DFT results

* Ca-Cu-Zn-Al compound CaCu2ZnAl (Imm2, No. 44): r²SCAN real part of the relative permittivity at 633 nm -16, absorptive part ε2 of the complex permittivity for 633 nm light 12
* Sr7CaMnFe7O24 (R3m): r2SCAN+U occupation n_3d per Mn atom 4.8, mean energy of the filled manganese 3d states measured from the Fermi level -3.96 eV, occupation n_3d per Fe atom 5.6, mean energy of the filled iron 3d states measured from the Fermi level -6.01 eV, occupation n_2p per O atom 5.1, mean energy of the filled oxygen 2p states measured from the Fermi level -2.57 eV
* strontium copper phosphide (Sr2CuP2) (C2/m, No. 12): r²SCAN interband absorption edge 1.03 eV, solar absorptance at zero transmittance 65 %, VLT (10 nm film) 37 %, spectral width of the indefinite-permittivity range 0.00 eV, average interband dielectric loss factor ε″ over the 800–2500 nm band 1.7
* copper neptunium bromide (Cu3NpBr8) (R-3m, No. 166): r2SCAN+rVV10 net spin moment 0.17 μB per atom
* La-Ru-Ga compound La3Ru2Ga4 (C2/m, No. 12): r²SCAN elastic constant C44 33.5 GPa, elastic constant C55 24.9 GPa, elastic constant C66 38.0 GPa, elastic constant C15 -1.7 GPa, elastic constant C25 -2.2 GPa, elastic constant C35 6.9 GPa
* cadmium zinc telluride (CdZnTe2) (Cm, No. 8): r2SCAN + spin-orbit coupling valence-band spin-splitting energy 0.00 meV, valence-band spin-splitting constant 0.16 eV Å, SOC-induced conduction-band spin splitting 0.00 meV, spin-splitting coefficient α for conduction electrons 0.17 eV Å
* cesium silver chromium oxide (Cs3AgCr2O8) (P-3m1, No. 164): HSE computed smallest valence-to-conduction band separation at the same k-point 4.17 eV, computed energy gap including spin-orbit interaction 4.10 eV
* Li2SeO4·H2O (P2_1, No. 4): r2SCAN shifted to the HSE06 gap direct absorption onset at α = 1 μm⁻¹ 7.02 eV, computed absorption onset relative to the band gap 0.58 eV, direct absorption onset at α = 10 μm⁻¹ 7.40 eV, α_direct at λ = 589 nm 0.00 per μm, η_max of an ideal 0.5 μm thick solar cell (direct transitions only) 0.0 %
* CuFeCr4S8 (F-43m): HSE computed smallest valence-to-conduction band separation at the same k-point 1.48 eV
* Ca-Mg-Zn compound Ca3Mg7Zn2 (R-3m, No. 166): r²SCAN ΔEf -0.12 eV/atom
* C14H16F3NO2 (P-1, No. 2): HSE computed band gap 5.34 eV
* gadolinium bismuth gold oxide (GdBi2AuO6) (P2/m, No. 10): r²SCAN distance to the convex hull 0.0 meV per atom, atomization energy per atom 4.58 eV/atom, crystallographic density Dx 9.57 g/cm³, formation energy with SOC -1.593 eV/atom